Computed values

Compound	System	Theory	Remark	Bader partial charge on the aluminum atom [e]	Σq_Bader over the ligands [e]	Displacement of the Al atom toward the vacuum [Å]	Bond length from the Al atom to its nearest bonded surface atom [Å]	Remaining surface coordination of the Al atom, ligands excluded
(11-20) face of alpha-AlF3	top Al atom (originally bonded to 5 F) carrying 2 Me2amd (the surface has 2 F fewer; Me2amd = N,N'-dimethylacetamidinate), 1.39 nm² slab cell	r2SCAN+rVV10	-	2.62	-1.56	0.22	1.79	4
bare α-Al2O3(0001)	top Al atom (originally bonded to 3 O) carrying 2 dmae (the surface has 2 H on its O atoms; dmae = 2-dimethylaminoethoxide), 1.37 nm² cell	r2SCAN+rVV10	crowded by its periodic images	2.58	-1.71	1.06	1.81	3